amorphous B44Si42Zr14 oxynitride with 47% N by r²SCAN+rVV10 (remark: a learned potential made the glass) → gravimetric density 2.886 g cm⁻³, modulus of elasticity in tension 108 GPa, average cation coordination number 3.79, average bond distance 1.695 Å, energy of formation from the elements -1.95 eV/atom
a-Zr0.59Ta0.34Ba0.07O2.1 by r²SCAN+rVV10 (remark: a learned potential made the glass) → gravimetric density 6.380 g cm⁻³, modulus of elasticity in tension 114 GPa, average cation coordination number 6.37, average bond distance 2.143 Å, energy of formation from the elements -3.42 eV/atom
amorphous Ge23Se53S24 by r²SCAN+rVV10 (remark: a learned potential made the glass) → gravimetric density 3.679 g cm⁻³, modulus of elasticity in tension 13.2 GPa, average number of nearest neighbors per atom 2.46, average bond distance 2.318 Å, energy of formation from the elements -0.140 eV/atom
a-Si0.22Te0.78 by r²SCAN+rVV10 (remark: a learned potential made the glass) → gravimetric density 4.830 g cm⁻³, modulus of elasticity in tension 16.4 GPa, average number of nearest neighbors per atom 2.51, average bond distance 2.619 Å, energy of formation from the elements 0.0488 eV/atom
a-Sn0.75Ga0.16In0.09O1.88 by r²SCAN+rVV10 (remark: a learned potential made the glass) → gravimetric density 6.230 g cm⁻³, modulus of elasticity in tension 118 GPa, average cation coordination number 5.66, average bond distance 2.053 Å, energy of formation from the elements -1.76 eV/atom
a-Ta0.38Te0.62O2.19 by r²SCAN+rVV10 (remark: a learned potential made the glass) → gravimetric density 6.317 g cm⁻³, modulus of elasticity in tension 63.9 GPa, average cation coordination number 4.68, average bond distance 1.961 Å, energy of formation from the elements -1.90 eV/atom
a-Ti0.61Al0.39O1.805 by r²SCAN+rVV10 (remark: a learned potential made the glass) → gravimetric density 3.734 g cm⁻³, modulus of elasticity in tension 143 GPa, average cation coordination number 5.30, average bond distance 1.900 Å, energy of formation from the elements -3.27 eV/atom
a-HfAlOxNy (Hf:Al = 78:22, O:N = 83:17) by r²SCAN+rVV10 (remark: a learned potential made the glass) → gravimetric density 8.636 g cm⁻³, modulus of elasticity in tension 167 GPa, average cation coordination number 5.87, average bond distance 2.072 Å, energy of formation from the elements -3.26 eV/atom
amorphous Si50La21B19Ge10 oxide by r²SCAN+rVV10 (remark: a learned potential made the glass) → gravimetric density 3.482 g cm⁻³, modulus of elasticity in tension 65.1 GPa, average cation coordination number 4.49, average bond distance 1.906 Å, energy of formation from the elements -2.93 eV/atom
a-SiBZrOxNy (Si:B:Zr = 59:24:17, O:N = 56:44) by r²SCAN+rVV10 (remark: a learned potential made the glass) → gravimetric density 3.139 g cm⁻³, modulus of elasticity in tension 127 GPa, average cation coordination number 4.06, average bond distance 1.751 Å, energy of formation from the elements -2.09 eV/atom
a-As0.08Te0.64Se0.28 by r²SCAN+rVV10 (remark: a learned potential made the glass) → gravimetric density 5.363 g cm⁻³, modulus of elasticity in tension 18.2 GPa, average number of nearest neighbors per atom 2.26, average bond distance 2.691 Å, energy of formation from the elements 0.0959 eV/atom
a-Ag0.19Si0.11Te0.7 by r²SCAN+rVV10 (remark: a learned potential made the glass) → gravimetric density 6.006 g cm⁻³, modulus of elasticity in tension 27.9 GPa, average number of nearest neighbors per atom 3.49, average bond distance 2.789 Å, energy of formation from the elements 0.0421 eV/atom
amorphous Fe64B27Si9 by DFT-r2SCAN (remark: a learned potential made the glass) → gravimetric density 6.849 g cm⁻³, average number of nearest neighbors per atom 11.8, average bond distance 2.418 Å, energy of formation from the elements -0.0480 eV/atom
a-Si0.79Mg0.21O1.79 by a learned potential → specific mass 2.325 g cm⁻³, number density n 69.84 atoms/nm³, average cation coordination number 4.115
a-In0.66Zn0.34O1.33 by r²SCAN+rVV10 (remark: a learned potential made the glass) → gravimetric density 6.457 g cm⁻³, modulus of elasticity in tension 95.0 GPa, average cation coordination number 5.02, average bond distance 2.108 Å, energy of formation from the elements -1.70 eV/atom
a-Zn0.58Ga0.24Mg0.18O1.12 by r²SCAN+rVV10 (remark: a learned potential made the glass) → gravimetric density 5.016 g cm⁻³, modulus of elasticity in tension 98.0 GPa, average cation coordination number 4.28, average bond distance 1.963 Å, energy of formation from the elements -1.89 eV/atom